We ran DFT-PBE on Al3Ag10Cr2 (space group Immm) and found that its net spin moment is 0.00 μ_B/atom.
When CoFeF4 (space group Cmmm) (ε_[010] = -0.8%, uniaxial) is calculated with DFT-HSE06, the net spin moment is 0.17 μ_B/atom.